Computed values

ωB97M-V/SMD//B3LYP-D4 predicts that the aqueous cleavage of the Al-O bond of [Al(OH)3-OSi(OH)3]⁻ (a cluster model of a silicate of Al) by H3PO4 (3 further explicit waters, etchant at 1 mol/L, a path on which the metal first binds the new group) (remark: this method missed its lab check; the change with temperature is unreliable; the metal has fewer neighbors than in many solids, so may react far more easily than its film; the metal may hold too few waters; ωB97M-V's barriers on metals are below measured ones; forms with a further bridge, which can be much lower, were left out) has an activation free energy at 80 °C (largest rise from the reactants or any earlier minimum) of 46.5 kJ mol⁻¹, a log10(k$_{Eyring}$/s⁻¹) per bond at 80 °C with 1 mol/L etchant of 6.0, an activation free energy at 160 °C (largest rise from the reactants or any earlier minimum) of 50.2 kJ mol⁻¹ and a log10(k$_{Eyring}$/s⁻¹) per bond at 160 °C with 1 mol/L etchant of 6.9. r2SCAN gives a Ga atom (bonded to 4 O; to 5 O without the defect; 3.41 Å from the defect) at interstitial H (charge -1; as H on metal; nearest metals Zn at 1.6 Å, Zn at 1.8 Å, Ga at 2.8 Å, Ga at 2.9 Å and Ga at 3.1 Å) in amorphous Ga-Zn oxide (Ga:Zn = 1:2) (remark: such values missed their lab check; a learned potential made the glass; usually not the lowest form at this charge) a nuclear quadrupole coupling constant C_Q of ⁷¹Ga of -12.5 MHz and a quadrupolar asymmetry parameter η$_Q$ of 0.68. PBEsol on HSE06 geometries gives copper substituting for silicon in 4H-silicon carbide (4H polytype, charge +1, spin 1, on the hexagonal site of Si, about C1 symmetry, nucleus: C with 3 Si at 1.88 to 1.90 Å and 1 Cu at 2.02 Å, 3.27 Å from the atom with the most spin) an A$_{iso}$(¹³C) of 4.58 MHz, a ¹³C anisotropic hyperfine parameter b (A∥ = a + 2b) of 3.57 MHz and a Voronoi atomic spin population ρ of 0.104 electrons. r²SCAN+rVV10 gives InGaZnO$_4$ (amorphous, initially bare) after HF adsorption to a surface coverage of 7.7 per square nanometer (surface unit cell of 1.16 nm²) (remark: a rebuilt layer, which a real surface needn't reach; one patch of a glass that a learned potential made) a pre-modification mean Bader charge of surface Zn that becomes bonded to 1 added F of 1.30 e, a ⟨q$_{Bader}$⟩ after modification, surface Zn coordinated by 1 added F of 1.38 e, an average initial length of the Zn–O back bonds left unbroken by the modification, for surface Zn atoms that bond to 1 added F of 1.961 Å and a mean Zn–O back-bond length after modification, intact back bonds of surface Zn bonded to 1 added F of 2.011 Å. PBEsol (partly with r²SCAN force constants) + T-matrix and Boltzmann transport predicts that arsenic substituting for oxygen in α-gallium oxide (charge state -1, free-carrier scattering neglected, defect concentration 1 × 10²⁰ cm⁻³) (remark: the same calculation in r2SCAN missed its lab check on dopants that give free carriers; the defect's scattering is probably a little low) has a lattice thermal conductivity perpendicular to the c axis at room temperature of 10.5 W m⁻¹ K⁻¹ and a κ$_L$ ∥ c at room temperature of 11.1 W m⁻¹ K⁻¹. PBEsol gives wurtzite Al0.67Sc0.33N with Y on 8.33% of the cation sites ((0001) film at -2% biaxial strain, one quasi-random Al28Sc16Y4N48 cell, single domain) (remark: the same calculation in r2SCAN+rVV10 missed its lab check) an effective piezoelectric coefficient d$_{33}$,f of a clamped film along the film normal of 9.90 pm/V. HSE06 ΔSCF on r²SCAN geometries predicts that an O atom (neighbours In at 2.14 Å (which has 4 O), In at 2.17 Å (6 O), In at 2.37 Å (6 O), In at 2.38 Å (7 O); 2.74 Å from the defect) at an O vacancy holding one H (charge +1; as H on metal; the missing O was bonded to 2 In and 2 Zn; nearest metals Zn at 1.8 Å, Zn at 1.9 Å, In at 2.0 Å, In at 2.6 Å and In at 3.7 Å) in In-Ga-Zn oxide (amorphous, 4:2:3 metal atomic ratio) (remark: not checked against measurements; a learned potential made the glass; without the cell's charged background, about 0.2 eV higher per unit of positive charge) has an E$_B$(O 1s) − ⟨E$_B$(O 1s, defect-free film)⟩ of -0.17 eV. PBEsol gives the Σ37 (743)[-111] symmetric tilt grain boundary in fcc Al (remark: the same calculation in r2SCAN missed its lab check) a grain boundary formation energy of 0.545 J/m2. ωB97M-V without VV10//ωB97X-D3(BJ) gives gaseous TaCl5(CO) (name: carbonylpentachlorotantalum) an electric dipole moment of 1.34 D. optB88-vdW//rev-vdW-DF2 predicts that Ti(N(CH$_3$)$_2$)(NH$_2$)(ad) + H(ad) → Ti(NH$_2$)(ad) + HN(CH$_3$)$_2$(ad) (TiN(100) slab, N/Ti termination) (remark: this method puts whole depositions too far uphill) has a ΔE$_{rxn}$ (species adsorbed separately) of 1.19 eV. PBE0-D3(BJ)//ωB97X-D3(BJ) gives the gas-phase ion-pair formation e⁻ + PbCl → Pb⁺ + Cl⁻ + e⁻ (remark: not checked against measurements) a thermochemical threshold at 0 K of 6.81 eV. PBEsol gives Ti replacing Si at the (112)[1$\bar{1}$0] STGB in C11b MoSi$_2$ (one solute per 0.82 nm² of boundary area) (remark: not checked against measurements) a Rice-Wang ΔW$_{sep}$ per solute, no solute migration to a better surface site after cleavage (< 0 embrittling) of 0.73 eV. a collision-limit estimate on PBE0-D3(BJ) predicts that the gas-phase reaction TiCl3(acac) → TiCl3 + acac (acac: acetylacetonato) (remark: not checked against measurements) has a log10 k$_∞$ (s⁻¹), upper bound, 200 °C of -19.1, a log10 k$_∞$ (s⁻¹), upper bound, 300 °C of -12.2 and a log10 k$_∞$ (s⁻¹), upper bound, 400 °C of -7.4. r²SCAN+rVV10 gives a freestanding (010)-oriented antipolar Pbca ZrO$_2$ thin film with a thickness of 5 cation layers (orientation given in the axes of a 10.1 × 5.3 × 5.1 Å cell, both faces clean) (remark: not checked against measurements; the k-mesh can miss a band edge) a depth of the bulk conduction band minimum below the mean vacuum level of the two faces of 4.58 eV. r²SCAN+rVV10 predicts that Hf(NMe2)4 adsorbed on bare MgO(100) (molecularly adsorbed at 0.71 per nm²) has a Q$_{Bader}$(adsorbate), net of -0.23 e and a vacuum level shift upon adsorption of 0.00 eV. harmonic transition-state theory on RPBE//rev-vdW-DF2 predicts that CH$_3$CH$_2$CH$_2$C(ads) → CH$_3$CH$_2$CHC(ads) + H(ads) on Al-terminated RuAl(100) has a log10(k$_f$/s⁻¹) at 200 °C of 6.9, a log10(k$_f$/s⁻¹) at 300 °C of 7.9, a log10(k$_f$/s⁻¹) at 400 °C of 8.7 and a log10 of the reverse rate coefficient in s⁻¹ per surface site at 300 °C, for unit coverages of the reacting species of 7.3.